Hf2S (P6_3/mmc), substitutional iron impurity at the hafnium site, sublattice concentration 1/16 by HSE06 => density of states within about 0.4 eV of the Fermi level 0.239 states/eV per atom, spin polarisation near the Fermi level -7.06 %, net spin moment of the cell 3.533 μB, largest spin moment on one atom 3.506 μB
Cd3In2GeO8 (Cm), neutral lithium interstitial, pure-element reservoirs, 28-atom supercell by PBEsol => formation energy -1.30 eV
Ga4AlP5 (R3m) by PET-OMat-S (machine-learned potential) => lowest optical phonon at the zone centre (negative if imaginary) 56.91 cm⁻¹
PbAl2ZrO6 (P-3m1) by r2SCAN+rVV10 => calculated smallest direct gap 1.483 eV
SrYCuSe3 (Cmcm), substitutional lead impurity at the copper site, sublattice concentration 1/6 by PBEsol => substitution energy 2.84 eV
K8Na3Tl13 (R-3m), neutral sodium antisite on the thallium site (next to 4 K, 2 Na and 6 Tl), 24-atom supercell by HISS => density of states within about 0.4 eV of the Fermi level 0.332 states/eV per atom
TiAuZnGa (Pmmm), neutral Ga-on-Au antisite, 32-atom cell, from the pure elements by r2SCAN+SOC => formation energy -0.25 eV
V2W(10-10) surface (P-3m1), 7.3 Å thick by LDA (remark: doubtful: it includes the strain energy of another functional's geometry) => surface energy 3.25 J/m2
Si3GeC4 (Amm2) by r²SCAN => longitudinal speed of sound in a polycrystal 10.33 km/s, transverse speed of sound in a polycrystal 6.327 km/s, elastic Debye temperature 930.2 K
NaTlO2 (P6_3/mmc) by HSE06 => calculated widest gap near the Fermi level 1.829 eV, calculated gap between filled and empty levels 1.829 eV
δ-Pd2Al3 by optPBE-vdW => formation energy -0.76 eV/atom
Cu2GeS2Se(010) surface (Imm2), 16.8 Å thick by LDA => work function 4.74 eV